Calculated properties

nitrogen substituting for oxygen near the interface of amorphous SiO₂ on amorphous InGaZnO₄, a-InGaZnO₄ side of interface 1, d = 1.3 Å by HSE06 (remark: one site in one model; shallow levels aren't counted; includes a wider rearrangement of the stack; a lower state of another sort isn't counted; its depth differs with its charge) → stable charge state at the a-InGaZnO₄ VBM 7 e, equilibrium defect charge in the n-type limit, E_F = E_C of amorphous InGaZnO₄ -1 e
HfO₂ (hafnium(IV) oxide), recoil event initiated on the oxygen sublattice, baddeleyite-type monoclinic phase with a < b < c and β = 99°, 192-atom cell, T = 0 K, one run, primary knock-on atom bonded to 3 Hf, launched with 22.6 eV at ~3° off [010] and 40° from head-on with a bonded neighbour, aimed to miss the O atom 2.5 Å ahead by 1.2 Å by RPBE on r²SCAN geometries (remark: not checked against measurements) → maximum potential energy along the trajectory relative to the perfect crystal 15.51 eV
α-quartz SiO2(0001) with 9.7 geminal silanols per nm², ordered monolayer of the aminosilane C15H36N2Si (O-H* + R-SiMe2(NMe2) → O-SiMe2R* + HNMe2, R = 11-aminoundecyl), 3.25 molecules per nm², 2 per cell by rev-vdW-DF2 (remark: this kind of calculation missed its lab check) → monolayer thickness d between the uppermost atoms of the uncoated substrate and of the molecules, neglecting H 11.5 Å
gas-phase pre-insertion complex of MoCl₅ and SiHCl leading to Mo(SiHCl₂)Cl₄, multiplicity: doublet by r²SCAN-D4//ωB97X-D3(BJ) (remark: not checked against measurements) → enthalpy relative to the separated reactants at 298 K -133.5 kJ/mol
β-gallium sesquioxide in C2/m, no. 12, (F_O–Fe_Ga) defect complex, charge +1, spin 5/2, on the O site with 3 Ga at a mean 1.91 Å and the Ga site with 6 O at a mean 2.00 Å, about C1 symmetry, nucleus: Ga with 4 O at 1.83 to 1.86 Å, 3.35 Å from the atom with the most spin by DD-PBE0 on HSE06 geometries → nuclear quadrupole coupling constant (NQCC) of gallium-69 15.5 MHz, spin density integrated over the atom's Voronoi cell 0.006 electrons
the aqueous cleavage of the Si-Si bond of SiH3-SiH3 (a cluster model of silicon) by HF, 6 further explicit waters, etchant at 1 mol/L, associative path by DLPNO-CCSD(T)/CBS//B3LYP-D4 plus ωB97M-V/SMD solvation (remark: this method missed its lab check; the change with temperature is unreliable) → log10 of the pseudo-first-order Eyring rate constant per bond in s⁻¹ at 80 °C and 1 mol/L etchant -3.6
amorphous gallium-zinc oxide (1:1 Ga:Zn), Zn atom (bonded to 4 O; 3.43 Å from the defect) at interstitial H (charge -1; as H on metal; nearest metals Ga at 1.6 Å, Ga at 2.5 Å, Zn at 2.7 Å, Ga at 2.8 Å and Zn at 3.0 Å) by HSE06 on r²SCAN geometries (remark: such values missed their lab check; a learned potential made the glass; usually not the lowest form at this charge; includes a lasting rearrangement of the glass) → electric quadrupole interaction constant C_Q(⁶⁷Zn) 22.2 MHz
near-interfacial C DB (three back bonds to Si) with added Cl in a stack of Al₂O₃ on (0001)-face 4H-SiC, depth 1.0 Å in the 4H-SiC, Al₂O₃ on C-face (0001̄), interface 2 by TASK (remark: one site in one model; a metastable level in HSE06; a lower structure may be missing; includes a wider rearrangement of the stack; the carrier is trapped on other atoms nearby; the same calculation in HSE06 missed its lab check) → E(0/-1) − E_V in terms of the 4H-SiC valence band edge 0.65 eV
amorphous indium-gallium oxide (1:2 In:Ga), O atom (bonded to 1 In and 2 Ga; to 2 In and 1 Ga without the defect; 1.51 Å from the defect) at an O vacancy holding one H (charge -1; as H on metal; the missing O was bonded to 3 Ga; nearest metals Ga at 2.0 Å, Ga at 2.0 Å, Ga at 2.6 Å, In at 3.2 Å and Ga at 3.3 Å) by r²SCAN (remark: not checked against measurements; a learned potential made the glass; metals trap two of the electrons, and in HSE06 such forms are almost never as stable as charge +1; without the cell's charged background, about 0.2 eV higher per unit of positive charge; with the core hole its sign may differ) → initial-state O 1s binding energy relative to the average for oxygen in the defect-free film -0.35 eV, initial-state contribution to the O 1s binding energy shift, referenced to the same atom with no defect present -0.07 eV
pristine (110) facet of Ta, ordered monolayer of the thiol C6H5F9S (R-SH → RS* + ½ H2, R = 1H,1H,2H,2H-perfluorohexyl), coverage 2.61 molecules nm⁻², 1 per surface cell by rev-vdW-DF2 (remark: not checked against measurements) → energy of reaction per attached molecule starting from the unfunctionalised substrate and the gas (negative if downhill) -3.32 eV, reaction energy per unit area relative to the uncoated surface and gas-phase molecules (negative = favorable) -8.7 eV/nm², work function of the surface without the monolayer 5.02 eV
pristine Pt(111) slab, band of the Mo-O stretch of O bonded to Mo and Pt (one mode per cell) at the reacting site after the step MoO2Cl2 → MoO2Cl* + Cl*, simulation cell of 1.1 nm² by r²SCAN+rVV10 (remark: the product may have lower forms) → mean bond distance of the stretching bonds 1.768 Å, longitudinal Cartesian force constant between the bonded atoms 30.6 eV/Å²
N₂O on the (110) surface of molybdenum precovered with 1.8 CH₂CHCHCH₂ species per nm², A = 1.12 nm² by r²SCAN+rVV10//rev-vdW-DF2 (remark: the same calculation in rev-vdW-DF2 missed its lab check on clean surfaces; the layer rearranges into a higher form than its reference, and a lower one may exist; an adsorbed state may be short-lived; it may split as it lands; the layer has a lower arrangement that the search missed) → energy of adsorption (negative = exothermic) -3.08 eV
bilayer of WSiGeN4 (N-Ge-N-W-N-Si-N from the bottom) on WSi2N4 in AbBcBbA CbBaBbC stacking, registry given bottom first, anions in caps, strained to a shared lattice constant a by LDA (remark: not checked against measurements) → energy relative to AbBcBbA BaAcAaB stacking 39.69 meV per unit cell, distance from the top atomic plane of the lower layer to the bottom atomic plane of the upper layer 3.099 Å, potential step ΔV (upper minus lower vacuum) 516.2 mV, frequency of the shearing vibration between rigid layers 6.4 1/cm, rigid-layer breathing mode frequency 19.6 1/cm
gaseous ICN, name: cyanogen iodide by binary-encounter-Bethe (BEB) theory on G0W0 levels//ωB97X-D3(BJ) (remark: not checked against measurements) → electron energy at the peak of the ionisation cross section 69 eV
amorphous In-Ga oxide (In:Ga = 3:1), O atom (neighbours Ga at 1.86 Å (which has 4 O), In at 2.05 Å (4 O), In at 2.37 Å (6 O); 2.42 Å from the defect) at an O vacancy (charge 0; the missing O was bonded to 2 In and 1 Ga; nearest metals In at 1.6 Å, Ga at 1.6 Å, In at 2.3 Å, In at 3.2 Å and Ga at 3.5 Å), 1 eV broadening, energy scale calibrated to ZnO's measured peak by r²SCAN with a full core hole (remark: not checked against measurements; a learned potential made the glass) → absolute height of the 1st of 4 peaks in the oxygen K-edge absorption spectrum 0.55 Mb, O K-edge XANES peak height (absolute cross section, 2nd of 4 peaks) 0.90 Mb, maximum cross-section of the 3rd of 4 peaks in the O K-edge absorption spectrum 0.80 Mb, O K-edge NEXAFS peak height (absolute cross section, 4th of 4 peaks) 0.63 Mb
(CH3)2NNH2 adsorbed on Rh(111) precovered with 1.9 acac per nm², 1.57 nm² cell, acac: acetylacetonate by optB88-vdW//rev-vdW-DF2 (remark: the same calculation in rev-vdW-DF2 missed its lab check on clean surfaces; the clean surface's cell may differ in width) → coverage-induced change in adsorption energy from the clean surface (positive if weaker) -0.12 eV